DFT results

[r2SCAN] substitutional Ga on the W site in amorphous W4N, mean value over the sites sampled (remark: not checked against measurements; a learned potential made the glass; some hops end in hardly any well; sites were chosen for an easy hop of the host's atom): barrier to jump into a neighbouring W vacancy = 0.40 eV, excess activation energy of vacancy-mediated hopping over W's own (hop barrier difference less vacancy binding) = -0.74 eV
[r2SCAN] Sn on W's site in amorphous WSi2, mean over sites (remark: not checked against measurements; a learned potential made the glass; sites were chosen for an easy hop of the host's atom): barrier to jump into a neighbouring W vacancy = 0.90 eV
[RPBE on r2SCAN geometries] substitutional Zr on the W site in amorphous Ni55W45, mean value over the sites sampled (remark: not checked against measurements; a learned potential made the glass; some hops end in hardly any well; only 1 site gave a value; sites were chosen for an easy hop of the host's atom): barrier to jump into a neighbouring W vacancy = 0.40 eV